First-principles data

Within r²SCAN+U, Li4Mn3Ti5O16 [Cm] (remark: the magnetic order is undecided) is found to have a maximum local magnetic moment of 4.04 Bohr magnetons, a μ_0M of 0.20 T and an energy of the lowest non-ferromagnetic order relative to the ferromagnetic state of -25 meV per magnetic atom.
MgZnSn [P63mc, No. 186] was studied in DFT (r2SCAN), where its average volume per atom equals 21.1 Å^3/atom.
CuCdGaS3 [Cm] was studied in DFT (r2SCAN), where its E_form of the lowest-energy stoichiometric antisite pair equals 0.26 eV.
Fe3Si2 [R-3m, No. 166] was studied in DFT (r2SCAN), where its maximum local magnetic moment equals 2.21 Bohr magnetons, its μ_0M equals 0.00 T, its unsigned degree of spin polarisation at E_F equals 0.00 % and its energy of the lowest non-ferromagnetic order relative to the ferromagnetic state equals -34 meV per magnetic atom.
Mg2RuGa [P63/mmc, No. 194] was studied in DFT (r2SCAN), where its average volume per atom equals 17.5 Å^3/atom.
Within DFT (r2SCAN), pyrochroite manganese hydroxide [P-3m1, No. 164] is found to have a ΔE_f of -1.39 eV/atom. In the lab, Mn(OH)2 (P-3m1) shows a formation enthalpy of -166.2 kcal/mol, or -1.441 eV/atom (298 K).
Within DFT (r2SCAN), an interstitial hydrogen atom in BaMg5Hg2 [Immm, No. 71] is found to have a change in total magnetic moment of the cell on adding one H atom of 0.00 Bohr magnetons.
Within r²SCAN+rVV10, Na2ZnCl2F2 [I4/mmm, No. 139] is found to have a ΔE_f of -2.33 eV/atom.
Within r²SCAN+rVV10, Nb2MoO6 [P-31m, No. 162] is found to have an average volume per atom of 11.6 Å^3/atom.
Within DFT (r2SCAN), TlTcO3 [Pm-3m] is found to have a total magnetic moment per atom of 0.00 μ_B/atom.
Within r²SCAN+U, lead monoxide (PbO) [P4/nmm, No. 129] is found to have a density of 8.74 g/cm³. Experimentally, PbO (P4/nmm) has a density of 9.14 g/cm³ (litharge, tetragonal, specific gravity).
Within DFT (r2SCAN), MgCu3 [P63/mmc, No. 194] is found to have a shear modulus of 44 GPa and a Young's modulus E of 116 GPa.